Computed values

Y3Pd in Pnma, (001) surface, ending in Pd over Y; DFT-r2SCAN; surface energy 1.1 J/m²